Computed values

We ran r²SCAN on ordered Mg0.5Zn0.5Se0.25Te0.75 in Fmm2, No. 42 and found that its first-shell Zn bond distance (max.) is 2.680 Å.

We ran PBE on NaY2Zn8In in Pmm2, No. 25 (uniaxially strained by +0.8% along [001]) and found that its first-shell Zn bond distance (max.) is 3.248 Å and its average transverse strain is -0.251 %.

When ZnSiO3 in Imm2, No. 44 (uniaxially strained by -3% along [010]) is calculated with PBE, the first-shell Zn bond distance (max.) is 2.041 Å and the average transverse strain is 0.570 %.

We ran r²SCAN on orthorhombic ZnSb in Pbca, No. 61 (uniaxially strained by +2% along [100]) and found that its first-shell Zn bond distance (max.) is 2.909 Å and its average transverse strain is -0.490 %.

When ordered Cd0.25Zn0.75 in Pmm2, No. 25 (uniaxially strained by -0.8% along [010]) is calculated with PBE, the first-shell Zn bond distance (max.) is 3.383 Å and the average transverse strain is 0.366 %.

We ran PBE on MgZn5O6 in Cm, No. 8 (+1.6% biaxial strain parallel to (001)) and found that its first-shell Zn bond distance (max.) is 2.025 Å and its out-of-plane strain ε⊥ for the (001) orientation is -1.547 %.

When Mg2ZnO3 in C2/m, No. 12 (-1% biaxial strain parallel to (010)) is calculated with PBE, the first-shell Zn bond distance (max.) is 2.167 Å and the out-of-plane strain ε⊥ for the (010) orientation is 0.587 %.

We ran r²SCAN on MgZn2O3 in Cm, No. 8 (+3.6% biaxial strain parallel to (100)) and found that its first-shell Zn bond distance (max.) is 2.016 Å and its out-of-plane strain ε⊥ for the (100) orientation is -3.925 %.